[r2SCAN+U] CoSb₂O₄ in P4₂/m, no. 84: mean Co spin magnetic moment including the spin polarization it induces = 3 μB
[r2SCAN+U+rVV10] KTlCoCl4 in P21/m: mean Co spin magnetic moment including the spin polarization it induces = 3 μB
[r2SCAN+U] CaNiTi₂O₆ in C2/c, no. 15: mean Ni spin magnetic moment including the spin polarization it induces = 2 μB
[r2SCAN+U] MnSc₂SnO₆ in R3, no. 146: mean Mn spin magnetic moment including the spin polarization it induces = 5 μB
[r²SCAN] BiInRuO6 in P-31c: mean Ru spin magnetic moment including the spin polarization it induces = 2.07 μB
[r2SCAN+U] Na2InMoF8 in Cmmm: mean Mo spin magnetic moment including the spin polarization it induces = 3 μB
[r²SCAN] Mg₃CrTa₃N₈ in R3̄m, no. 166: mean Cr spin magnetic moment including the spin polarization it induces = 3 μB
[r²SCAN] K₃FeO₃ in C2/m, no. 12: mean Fe spin magnetic moment including the spin polarization it induces = 4.87 μB
[r²SCAN] Tl₂RhCl₆ in R3̄, no. 148: mean Rh spin magnetic moment including the spin polarization it induces = 0.83 μB
[r2SCAN+U] AcMo(BO3)2 in R-3: mean Mo spin magnetic moment including the spin polarization it induces = 3 μB
[r2SCAN+U] Ag₂MgNiF₆ in Fm3̄m, no. 225: mean Ni spin magnetic moment including the spin polarization it induces = 2 μB
[r2SCAN+U] Li₆V₂O₇ in P1̄, no. 2: mean V spin magnetic moment including the spin polarization it induces = 1 μB